amorphous In-Ga-Zn oxide (In:Ga:Zn = 1:2:1), O atom (bonded to 1 In and 2 Ga; 3.10 Å from the defect) at an O vacancy with one H 3.3 Å away (charge -1; as H on metal; the missing O was bonded to 2 Ga and 1 Zn; the metals nearest to the vacant site are In at 1.5 Å, Ga at 1.8 Å, Zn at 2.1 Å, In at 3.2 Å and Ga at 3.3 Å) by HSE06 on r2SCAN geometries (remark: such values missed their lab check; a learned potential made the glass; metals trap two of the electrons, and in HSE06 such forms are almost never as stable as charge +1) => ¹⁷O quadrupole coupling constant (C_Q) 4.66 MHz
amorphous indium-gallium oxide (1:1 In:Ga), O atom (bonded to 1 In and 2 Ga; to 1 In and 3 Ga without the defect; 3.58 Å from the defect) at interstitial H (charge +1; as a hydroxyl; nearest metals Ga at 2.3 Å, Ga at 2.5 Å, In at 2.7 Å, In at 2.8 Å and Ga at 3.3 Å) by DFT-r2SCAN (remark: such values missed their lab check; a learned potential made the glass; includes a lasting rearrangement of the glass) => ¹⁷O quadrupole coupling constant (C_Q) 5.10 MHz, quadrupolar asymmetry 0.23
amorphous In-Ga-Zn oxide (In:Ga:Zn = 4:1:1), O atom (bonded to 2 In and 1 Ga; to 3 In and 1 Ga without the defect; 2.47 Å from the defect) at an O vacancy holding one H (charge -1; as H on metal; the missing O was bonded to 1 In and 2 Ga; nearest metals Ga at 1.6 Å, In at 1.7 Å, Ga at 2.1 Å, In at 3.5 Å and In at 3.6 Å) by HSE06 on r2SCAN geometries (remark: such values missed their lab check; a learned potential made the glass; it may ionize in a larger cell; metals trap two of the electrons, and in HSE06 such forms are almost never as stable as charge +1) => ¹⁷O quadrupole coupling constant (C_Q) 3.96 MHz
amorphous gallium-zinc oxide (1:5 Ga:Zn), O atom (bonded to 1 Ga and 3 Zn at 1.82 to 2.11 Å), defect-free, quenched sample 6 by r2SCAN with semicore states (remark: such values missed their lab check; a learned potential made the glass) => ¹⁷O quadrupole coupling constant (C_Q) 2.48 MHz
amorphous oxide with a metal composition of In:Ga:Zn = 3:2:1, O atom (bonded to 1 In, 1 Ga and 1 Zn; 3.05 Å from the defect) at an O vacancy holding two H (charge +2; as one H on metal and a hydroxyl; the missing O was bonded to 2 In, 1 Ga and 1 Zn; nearest metals Zn at 1.8 Å, Ga at 1.9 Å, In at 2.8 Å, In at 2.8 Å and In at 3.2 Å) by HSE06 on r2SCAN geometries (remark: such values missed their lab check; a learned potential made the glass) => ¹⁷O quadrupole coupling constant (C_Q) 5.92 MHz
amorphous indium-zinc oxide (5:1 In:Zn), O atom (bonded to 4 In at 2.16 to 2.29 Å), defect-free, quenched sample 4 by r2SCAN with semicore states (remark: such values missed their lab check; a learned potential made the glass) => ¹⁷O quadrupole coupling constant (C_Q) 2.36 MHz
amorphous indium-gallium oxide (1:2 In:Ga), O atom (bonded to 2 In and 2 Ga at 1.84 to 2.29 Å), defect-free, quenched sample 3 by r2SCAN with semicore states (remark: such values missed their lab check; a learned potential made the glass) => ¹⁷O quadrupole coupling constant (C_Q) -3.54 MHz
amorphous In-Ga-Zn oxide (In:Ga:Zn = 2:3:1), O atom (bonded to 2 Ga; 3.94 Å from the defect) at interstitial H (charge +1; as a hydroxyl; nearest metals Zn at 2.3 Å, Zn at 2.4 Å, Ga at 2.4 Å, Ga at 2.5 Å and In at 3.0 Å) by HSE06 on r2SCAN geometries (remark: such values missed their lab check; a learned potential made the glass) => ¹⁷O quadrupole coupling constant (C_Q) -4.81 MHz
amorphous indium-gallium oxide (2:1 In:Ga), O atom (bonded to 2 In and 1 Ga; 3.16 Å from the defect) at interstitial H (charge +1; as a hydroxyl; nearest metals In at 2.5 Å, In at 2.6 Å, In at 2.8 Å, Ga at 2.9 Å and In at 3.0 Å) by HSE06 on r2SCAN geometries (remark: such values missed their lab check; a learned potential made the glass; includes a lasting rearrangement of the glass) => ¹⁷O quadrupole coupling constant (C_Q) 3.15 MHz
amorphous indium-gallium oxide (1:5 In:Ga), O atom (bonded to 3 Ga at 1.83 to 1.87 Å), defect-free, quenched sample 4 by LAK on r2SCAN geometries (remark: such values missed their lab check; a learned potential made the glass) => ¹⁷O quadrupole coupling constant (C_Q) 5.11 MHz
amorphous-phase InGaZnO<sub>4</sub>, O atom (bonded to 1 In, 1 Ga and 1 Zn; 2.83 Å from the defect) at an O vacancy holding one H (charge -1; as H on metal; the missing O was bonded to 2 Ga and 1 Zn; nearest metals Ga at 1.5 Å, Ga at 1.5 Å, Zn at 2.0 Å, Zn at 3.8 Å and In at 3.8 Å) by DFT-r2SCAN (remark: such values missed their lab check; a learned potential made the glass; metals trap two of the electrons, and in HSE06 such forms are almost never as stable as charge +1) => ¹⁷O quadrupole coupling constant (C_Q) 4.27 MHz, quadrupolar asymmetry 0.59
amorphous indium-zinc oxide (1:2 In:Zn), O atom (bonded to 3 Zn; 3.15 Å from the defect) at interstitial H (charge -1; as H on metal; nearest metals Zn at 1.8 Å, In at 2.0 Å, In at 2.1 Å, Zn at 2.9 Å and Zn at 2.9 Å) by LAK on r2SCAN geometries (remark: such values missed their lab check; a learned potential made the glass; usually not the lowest form at this charge; includes a lasting rearrangement of the glass) => ¹⁷O quadrupole coupling constant (C_Q) 3.71 MHz